Computed values

An In atom (bonded to 6 O; 4.00 Å from the defect) at interstitial H (charge -1; as H on metal; nearest metals Zn at 1.8 Å, In at 1.8 Å, In at 2.6 Å, In at 3.2 Å and Ga at 3.3 Å) in InGaZnO₄ in the amorphous phase was studied in r2SCAN (remark: not checked against measurements; a learned potential made the glass; usually not the lowest form at this charge; includes a lasting rearrangement of the glass; without the cell's charged background, about 0.2 eV higher per unit of positive charge; with the core hole its sign may differ), where its initial-state In 1s binding-energy shift (relative to its element's mean in the defect-free film) equals 0.10 eV and its initial-state In 1s binding-energy shift (relative to the same atom without the defect) equals -0.03 eV.
Within r2SCAN molecular dynamics, one impact of a neutral 25 eV Ar atom on rearranged form of amorphous SiO2 with F (incident along the normal, on a line that passes 0.56 Å from F 1.4 Å below the top and 0.92 Å from Si 2.3 Å below the top, slab at 0 K) (remark: not checked against measurements; the total energy wasn't well conserved; one trajectory, not a mean; a learned potential made the glass) is found to have a kinetic energy of the reflected Ar of 0.60 eV and a share of its energy that the reflected Ar keeps of 2.4 %.